Computed values

[DFT (PBEsol)] tetragonal In2Cu4TiMg (P4/mmm), neutral Cu monovacancy, 32 atoms per supercell: density of states within about 0.4 eV of the Fermi level = 0.380 states/eV per atom
[EAM (force field)] monoclinic MoWTa3 (C2/m) (remark: without LO-TO splitting): highest zone-center phonon frequency = 219 cm⁻¹
[mBEEF] tetragonal BiPd5Se (P4/mmm), Ge at the Bi position, on 1 of 4 sublattice sites (remark: doubtful: it includes the strain energy of another functional's geometry): substitution energy = -0.2 eV
[DFT (LDA)] Y3O (P6322), neutral Y vacancy, 24-atom cell: density of states within about 0.4 eV of the Fermi level = 1.165 states/eV per atom
[DFT (PBEsol)] tetragonal Cu5Ag (P4/mmm): elastic constant C33 = 172.5 GPa, elastic constant C44 = 82.54 GPa, Poisson's ratio (Hill average) = 0.357, longitudinal speed of sound in a polycrystal = 4.809 km/s, transverse speed of sound in a polycrystal = 2.270 km/s, elastic Debye temperature = 329.9 K
[r2SCAN+rVV10] Ti12Cu3Ni (I4/mmm): density of states within about 0.4 eV of the Fermi level = 1.010 states/eV per atom, energy of mixing from Ti3Cu and Ti3Ni in the P4/mmm structure = 5.522 meV/atom
[DFT (r2SCAN)] orthorhombic TaScO4 (Pmn21): volume = 19 Å³ per atom
[DFT (r2SCAN)] wolframite-type MgMoO4 (P2/c), Ru substituting for Mg, 1 in 4: substitution energy = 5.3 eV
[r2SCAN+D3(BJ)] monoclinic AsP (P21/m), atomically thin sheet, 3L: ionization potential = 5.2 eV
[OFR2] orthorhombic CdSr2O3 (Immm) (remark: doubtful): hole mass (harmonic mean over directions) = 1.166 m_e
[DFT (r2SCAN)] tetragonal In4CuY5 (P4/mmm), (110) facet, 9.9 Å thick film: work function = 3.5 eV
[DFT (r2SCAN)] CaMnF5 (C2/c), Bi substituting for Ca, 1 in 4 (remark: not the ground state): net spin moment of the cell = 17 μB, largest spin moment on one atom = 3.694 μB
[MACE-MPA-0 (machine-learned potential)] monoclinic TiS3 (P21/m), Au at the Ti position, on 1 of 8 sublattice sites (remark: doubtful: it includes the strain energy of another functional's geometry): substitution energy = 5.3 eV
[DFT (r2SCAN)] Cu4Mn3Ge2, film, in (10-10) orientation,, thickness ≈ 12 Å, indices referred to the ordered cell, Pd substituted for the outermost Cu: density of states within about 0.2 eV of the Fermi level = 0.419 states/eV per atom, spin polarisation near the Fermi level = -22.59 %, largest spin moment on one atom = 3.981 μB
[DFT (r2SCAN)] RbScHgF6 (P312), O substituting for F, 5.56% O: net spin moment of the cell = 1 μB, largest spin moment on one atom = 0.879 μB
[HSE03] SrAgBi (P4/nmm), (001) surface, 15.0 Å film: work function = 2.6 eV
[r2SCAN+rVV10] Nb3Ni5Sb5 (C2), Mn substituting for Nb (site 1 of 2), 1 in 6: substitution energy = 1.3 eV
[DFT (PBEsol)] rhombohedral Pb3Mg2S3Se2 (R3m), (11-20) facet, 4.0 Å thick film: surface energy = 0.3 J/m²
[hybrid DFT (HSE06)] Li2WPd9 (P4/mmm): theoretical band gap = 0.0 eV
[DFT (r2SCAN)] CrPt2Al (P4/mmm): formation energy = -0.7 eV per atom
[DFT (r2SCAN)] hexagonal AlNiGd (P-62m), (10-10) facet, 11.8 Å thick film: net magnetic moment = 2.5 μB per atom
[hybrid DFT (HSE06)] tetragonal CoIrCaSi2 (I-4m2), (100) facet, 7.9 Å thick film: density of states within about 0.2 eV of the Fermi level = 0.368 states/eV per atom
[MACE-MPA-0 (machine-learned potential)] tetragonal NaK3OBr2 (I4mm): highest zone-centre vibration of the computed cell = 337.3 cm⁻¹
[BEEF-vdW] Ca3Pd2Ag7 (C2/m): density of states within about 0.4 eV of the Fermi level = 0.409 states/eV per atom